DFT results

Compound  Symmetry  Theory  Bulk modulus [GPa]
CoNbSi  F$\bar{4}$3m  HSE06 hybrid DFT  217
CuPdTe$_{4}$  P2/m  DFT (PBEsol)  71